Calculated properties

When H_O in the TiN(001)–m-HfO2(010)–TiN(001) capacitor stack with 3.7 surplus O per nm² (interface #1, 10.0 Å from the electrode's outermost atomic layer, in the monoclinic phase of HfO2, CN = 3 (Hf), 9.4×10¹³/cm²) is calculated with DFT (r2SCAN) (remark: one site in one model), the defect charge state q at the Fermi level of the electrode is 1 e, the defect-to-electrode electron transfer (Bader charge analysis) is 0.57, the Bader charge of the H atom is -0.64 e and the nearest-neighbour distance of the H atom (H–Hf) is 2.11 Å.